1. clean Si(001)-2×1 with a single As atom at the nearest non-bonded equivalent surface site, reaction PH3(g) → PH2* + H* (dissociative adsorption) at the two atoms of one dimer (bare Si and bare Si), slab model with a 2.36 nm² lateral cell: r2SCAN+rVV10 difference in zero-point energy between the transition state and the separated reactants 0.00 eV, zero-point energy correction to the reaction energy from the separated reactants to the product 0.06 eV
2. neutral Ni atom interacting with a neutral Br atom in vacuum, lowest-energy electronic state found: scalar-relativistic r2SCAN energy of the second-lowest electron configuration found relative to the lowest at r = 0.35 Å 0.97 eV, energy of the second-lowest electron configuration found relative to the lowest at r = 0.4 Å 0.52 eV, energy of the second-lowest electron configuration found relative to the lowest at r = 0.5 Å 0.63 eV, energy of the second-lowest electron configuration found relative to the lowest at r = 1 Å 0.99 eV, energy of the second-lowest electron configuration found relative to the lowest at r = 1.1 Å 0.22 eV, energy of the second-lowest electron configuration found relative to the lowest at r = 1.2 Å 0.97 eV
3. monoclinic (P21/c) HfO2 with Ti on 6.25% of the cation sites, clamped to the polar phase's (111) plane at -3% biaxial strain, in its own lowest orientation, one quasi-random Hf30Ti2O64 cell: r2SCAN+rVV10 (remark: the monoclinic phase is strongly distorted) mean Bader charge on Ti atoms 2.36 e, mean Bader charge on Hf atoms 2.72 e, mean Bader charge on O atoms -1.35 e
4. SiO2(101) surface (α-cristobalite) bearing 4.9 OH/nm² as single silanols, reaction O-SiH(NMe2)2* → O-SiH(NMeCH2)* + HNMe2 (hydrogen transfer between ligands; following O-H* + SiH(NMe2)3 → O-SiH(NMe2)2* + HNMe2; the grafted Si is bonded to one O of the surface), slab model with a 1.63 nm² lateral cell: transition-state theory on ωB97M-V//r2SCAN+rVV10 with a CCSD(T) cluster correction (remark: not checked against measurements; a lower path may exist) decadic logarithm of the kinetic constant for passing over the barrier, k in s⁻¹, at 100 °C -23.1, decadic logarithm of the kinetic constant for passing over the barrier, k in s⁻¹, at 200 °C -15.6, decadic logarithm of the kinetic constant for passing over the barrier, k in s⁻¹, at 300 °C -10.7, decadic logarithm of the kinetic constant for passing over the barrier, k in s⁻¹, at 400 °C -7.2
5. interstitial F in a stack of amorphous SiO2 between Mo(110) electrodes with 1.8 more O per nm², 2.8 Å inside the electrode from interface 1, 8.9×10¹³ per cm²: DFT-PBEsol (remark: one site in one model) QTAIM atomic charge of F -0.81 e
6. monoclinic Ga2O3, O lattice site with three nearest neighbors, two of them tetrahedral Ga: DFT-HSE06 smallest eigenvalue of the on-site force-constant matrix of O 5.7 eV/Å², O self-force constant in the principal direction of intermediate stiffness 21.9 eV/Å², largest eigenvalue of the on-site force-constant matrix of O 26.0 eV/Å²
7. monoclinic HfO2, interstitial fluorine neighboring interstitial hydrogen (F_i–H_i), charge 0, C1 symmetry, atom: the defect's H, with 1 O and 1 Hf as neighbours: DFT-r2SCAN valence angle ∠(O–H–Hf) 65 degrees, H···O distance to the nearest acceptor that the O–H bond points toward 1.86 Å, donor–acceptor distance d(O···O) for the closest acceptor faced by O–H 2.5 Å, donor–hydrogen–acceptor angle for O–H and the nearest acceptor it faces (O) 121 degrees
8. clean Ru(0001), surface Ru atom (bonded to 9 Ru, and to C and W of the adsorbate; level with the adsorbate-free surface's top heavy atom; one of 2 alike) beside the adsorbed product of the step W(CO)5* → W(CO)4* + CO* (earlier: W(CO)6 dissociates at its bond to CO), coverage = 0.99/nm2: r2SCAN+rVV10 (remark: the product may have lower forms) shortest Ru–Ru bond length 2.63 Å, longest Ru–Ru bond length 2.75 Å, bond length between surface Ru and adsorbate C 2.09 Å, bond length between surface Ru and adsorbate W 2.59 Å
9. Ag at the Σ9 (111)/(-1-15)[1-10] asymmetric tilt grain boundary in fcc Cu, one solute atom per 1.00 nm²: DFT-PBEsol (remark: only its sign in r2SCAN was checked against measurements) Rice-Wang ΔW_sep per solute, no solute migration to a better surface site after cleavage (< 0 embrittling) -0.12 eV
10. Ti(N(CH3)2)Cl2(ad) → TiCl2(ad) + N(CH3)2(ad) on Al3Ti(110) (Al-terminated): harmonic transition-state theory on RPBE//rev-vdW-DF2 200 °C forward rate constant, log10(k/s⁻¹) 4.0, 300 °C forward rate constant, log10(k/s⁻¹) 5.5, 400 °C forward rate constant, log10(k/s⁻¹) 6.6, log10 of the reverse rate coefficient in s⁻¹ per surface site at 300 °C, for unit coverages of the reacting species 6.2
11. proton bonded to O at the 180° domain wall on (010) in polar orthorhombic (Pca2₁) HfO2, defect of charge +1 at the 3-coordinated O site (0.25, 0.75, 0.25) in paraelectric parent coordinates, one per 53 Å² of Pbca-like wall, tetragonal pattern inverted, polar layers unshifted, oxygen traversing the cation plane as the wall advances: HSE06 on r2SCAN+rVV10 geometries (remark: not checked against measurements; uncorrected for its images' field, which can attract the wall) Eb (wall step through the defect, easier direction) 0.889 eV, barrier to the wall stepping through the defect in the less favourable direction 0.937 eV, Ea for domain-wall motion past the defect (overall, easy direction) 1.037 eV, Ea for domain-wall motion past the defect (overall, hard direction) 1.056 eV
12. gaseous SnCl3(acac)⁻, doublet, anion of: (acetylacetonato)trichlorotin: ωB97X-D3(BJ) highest Hirshfeld spin population among the chlorine atoms 0.17, Hirshfeld spin population on the acetylacetonato ligand 0.06
13. one Bi atom on suspended single-layer 1H-MoSe2 with two adjacent Se2 double vacancies, each an empty column: r2SCAN+rVV10 (remark: this method missed its lab check) Eb at the lowest-energy site, relative to the free atom (positive = bound) 2.99 eV, transition-state energy relative to the isolated atom, for passage through the sheet -1.05 eV, energy at the most stable site relative to bulk Bi -0.44 eV, transition-state energy for passing through the sheet, relative to bulk Bi 1.50 eV, ΔE_min (ref. adatom on pristine sheet) -2.66 eV, energy of the penetration transition state referenced to the adatom on the pristine sheet -0.72 eV
14. Si2H6 adsorbed on the Si-terminated CoSi2(111) surface: rev-vdW-DF2 (remark: an adsorbed state has a lower form, perhaps behind a barrier) d(Si–H) in the adsorbate 1.50 Å, Si–Si bond length in the adsorbate 2.35 Å
15. Cu1 Zr2 in C2/m, r2SCAN-optimized geometry with lattice parameters b < c < a: PBEsol + Boltzmann transport with a constant mean free path (remark: not checked against measurements) orbital MR (B ⊥ I, Bλ = 100 T nm, three-axis average) 2.0 %, orbital MR (B ⊥ I, Bλ = 1000 T nm, three-axis average) 52 %, longitudinal orbital MR ratio [ρ(B) − ρ(0)]/ρ(0) at Bℓ = 100 T nm, three-axis mean 1.2 %, longitudinal orbital MR ratio [ρ(B) − ρ(0)]/ρ(0) at Bℓ = 1000 T nm, three-axis mean 29 %
16. wurtzite Al0.67Sc0.33N with La on 16.7% of the cation sites, (0001) film at 0% biaxial strain, one quasi-random Al24Sc16La8N48 cell, uniform polarization reversal through the layered hexagonal structure: DFT-r2SCAN (remark: the same calculation in r2SCAN+rVV10 missed its lab check; real films switch at far lower fields) intrinsic coercive field from max. dE/dP along the path, forward switching 25.1 MV/cm, ideal coercive field from the steepest point of the switching energy profile, backward 24.5 MV/cm
17. w-GaN with Be at 18.8% of the metal sites and charge-balancing vacancies at 6.25% of the N sites, fully relaxed Ga39Be9N45 supercell, one special quasi-random structure: DFT-HSE06 (remark: not checked against measurements) electromechanical coupling coefficient k_t² 1.8 %
18. gas-phase reaction ScCl2(NiPr2) → ScCl2 + NiPr2: a collision-limit estimate on PBE0-D3(BJ) (remark: not checked against measurements) upper-bound log10 k(p→∞) at 200 °C, with k in s⁻¹ -21.7, upper-bound log10 k(p→∞) at 300 °C, with k in s⁻¹ -14.5, upper-bound log10 k(p→∞) at 400 °C, with k in s⁻¹ -9.4
19. EtOH adsorbed on fluorinated bixbyite In2O3(111), with 3.4 bridging F per nm², coverage 0.56 per nm², intact: r2SCAN+rVV10 (remark: not checked against measurements) binding energy to the surface (negative if bound) -1.43 eV
20. Al1 Ti1 in P4/mmm, interstitial phosphorus (P_i), energetically preferred site, P with 4 Ti and 2 Al neighbors: DFT-r2SCAN (remark: run without spin, though r2SCAN would give the crystal moments; rough, from a coarse k-mesh) relaxation volume 22.0 Å³
21. Nb(C2H5)F4···Al(C2H5)2F product complex formed by gas-phase ligand exchange between NbF5 and Al(C2H5)3, in the singlet electronic state: r2SCAN-D4//ωB97X-D3(BJ) (remark: not checked against measurements) ΔH_298 with respect to the isolated reactants -174.2 kJ mol⁻¹
22. an adlayer of cod on Si-terminated PtSi(011) (axes b < a < c), 1.58 nm² cell, cod: 1,5-cyclooctadiene: rev-vdW-DF2 (remark: not checked against measurements) mean adsorption energy per adsorbate at 0.6 per nm² (negative values mean binding) -1.93 eV, mean adsorption energy per adsorbate at 1.9 per nm² (negative values mean binding) -1.98 eV, mean adsorption energy per adsorbate at 2.5 per nm² (negative values mean binding) -2.02 eV, mean adsorption energy per adsorbate at 3.2 per nm² (negative values mean binding) -1.60 eV
23. zinc-blende GaAs, substitutional phosphorus on the gallium site (P_Ga), +2 charge state, 1 × 10²⁰ defects per cm³, excluding phonon scattering by free carriers: HSE06 (partly with r2SCAN force constants) + T-matrix and Boltzmann transport (remark: the same calculation in r2SCAN missed its lab check on dopants that give free carriers; the defect's scattering is probably a little low) decrease in the lattice contribution to the thermal conductivity at 300 K 25 %, additional thermal resistivity at 300 K 7.1 m K/kW
24. amorphous multicomponent oxide with In, Ga and Zn cations in a mole ratio of 1:4:1, Ga atom (bonded to 5 O; 3.99 Å from the defect) at interstitial H (charge -1; as a hydroxyl; nearest metals Ga at 2.6 Å, In at 2.7 Å, In at 2.8 Å, In at 2.9 Å and Zn at 2.9 Å): LAK on r2SCAN geometries (remark: such values missed their lab check; a learned potential made the glass; metals trap two of the electrons, and in HSE06 such forms are almost never as stable as charge +1; includes a lasting rearrangement of the glass) quadrupole interaction constant C_Q of the ⁷¹Ga nucleus -20.4 MHz
25. MgO in Fm-3m, C on O's site, charge 0, spin 1, about D3d symmetry, nucleus: C with 6 Mg at 2.18 Å, part of the defect and with the most spin: DFT-HSE06 smallest-magnitude principal component of the carbon-13 HFC tensor 42.8 MHz, ¹³C hyperfine principal value A2 (intermediate in magnitude) 42.8 MHz, principal ¹³C hyperfine coupling constant of largest magnitude -58.2 MHz, core contribution to A_iso(¹³C) -76.0 MHz
26. V2C in Pbcn, r2SCAN structure, axes a < c < b: PBEsol + Boltzmann transport with a constant relaxation time (remark: the same calculation in r2SCAN missed its lab check on Hall coefficients for a constant mean free path) low-field ordinary Hall constant at 295 K for a field applied along the a direction (positive if hole-like) 5.46 ×10⁻¹⁰ m³/C, low-field ordinary Hall constant at 295 K for a field applied along the b direction (positive if hole-like) 0.206 ×10⁻¹⁰ m³/C, 295 K low-field ordinary Hall coefficient (B along c, electrons negative, holes positive) 1.88 ×10⁻¹⁰ m³/C, directionally averaged low-field Hall coefficient R0 at T = 295 K 2.51 ×10⁻¹⁰ m³/C
27. the aqueous cleavage of the Si-O bond of Si(OSiH3)2(SiH3)-OSiH3 (a cluster model of silicon's native oxide) by OH⁻, 3 further explicit waters, etchant at 1 mol/L, associative path: ωB97M-V/SMD//B3LYP-D4 (remark: this method missed its lab check) ΔG‡ component at 25 °C from the electronic energy in vacuum -113.4 kJ mol⁻¹, implicit solvation contribution to the free energy barrier at 25 °C 73.0 kJ mol⁻¹, ZPE contribution to ΔG‡ at 25 °C 16.8 kJ mol⁻¹, thermal enthalpy contribution to the Gibbs free energy of activation at 25 °C -5.9 kJ mol⁻¹, -TΔS term in the Gibbs free energy barrier at 25 °C 70.9 kJ mol⁻¹
28. zinc-blende GaP in F-43m, vacancy of Ga, charge -2, spin 1/2, about C3v symmetry, nucleus: Ga with 4 P at 2.36 to 2.39 Å, 2.36 Å from the atom with the most spin, mean of 3 alike: PBEsol on HSE06 geometries Voronoi atomic spin population ρ 0.012 electrons
29. CF4 adsorbed on NH2/NH3-terminated AlN(0001), 3 NH2 and 1 NH3 per 4 top Al atoms, not dissociated, surface concentration 1.00E14 cm-2: r2SCAN+rVV10 (remark: the slab has an unscreened polarization field) shortest adsorbate-surface F(ads)···H(surf) contact (non-bonded) 2.54 Å, largest change in d(C–F) from the free to the adsorbed molecule -0.002 Å
30. reaction of adsorbed MoONCl3 with adsorbed H to produce adsorbed MoONCl2 and HCl on the Mo/N-terminated (001) surface of β-Mo2N: harmonic transition-state theory on rev-vdW-DF2 (remark: this method missed its lab check on barriers; the saddle is mainly another motion than the bond's breaking) log10 k_fwd (s⁻¹ per site, unit coverages) at 200 °C -9.9, log10 k_fwd (s⁻¹ per site, unit coverages) at 300 °C -5.6, log10 k_fwd (s⁻¹ per site, unit coverages) at 400 °C -2.6, log10 of the reverse rate coefficient in s⁻¹ per surface site at 300 °C, for unit coverages of the reacting species -1.3
31. V_O in a stack of (010) m-HfO2 between (001) TiN electrodes, site in the monoclinic-phase HfO2 film with 4 Hf bonds, 4.4 Å from the electrode's outermost plane at interface 2, 9.4×10¹³ cm⁻²: DFT-r2SCAN (remark: one site in one model; not checked against measurements) formation energy with the electron reservoir at the electrode Fermi level and O2 molecules as the atomic reservoir 6.26 eV, ΔE_scav for this O taking an inner N site of the electrode, with the N displaced towards or into the interface, negative if favorable 6.35 eV, energy to transfer this site's O onto an already vacant N site of the electrode (negative if energetically favourable) 1.69 eV, interface segregation energy of O from this site, nearer interface (negative if favourable) 0.38 eV
32. bixbyite-type Y2O3(111) prehydroxylated with 3.1 OH/nm² in bridge sites, after uptake of 3.1 HF/nm², periodic surface cell, 1.94 nm² in area: r2SCAN+rVV10 (remark: a rebuilt layer, which a real surface needn't reach) mean QTAIM (Bader) atomic charge in the starting surface, surface O subsequently bonded to 1 added H -1.46 e, mean net atomic charge (Bader) after modification, surface O with 1 added H neighbours -1.36 e, pre-modification average O–Y back-bond distance (bonds that remain unbroken) at surface O sites that bind 1 added H 2.221 Å, mean O–Y back-bond length after modification, intact back bonds of surface O bonded to 1 added H 2.462 Å